With PBEsol on HSE06 geometries, we obtain for the (Ca_Ga–Fe_Ga) defect complex in alpha-GaN (charge 0, spin 2, about Cs symmetry, nucleus: Ga with 4 N at 1.94 to 1.98 Å, 3.17 Å from the atom with the most spin) (remark: the isotropic part lacks core polarization) an isotropic ⁶⁹Ga hyperfine coupling a of 12.4 MHz and an axial ⁶⁹Ga hyperfine coupling b (A∥ = a + 2b) of 1.37 MHz.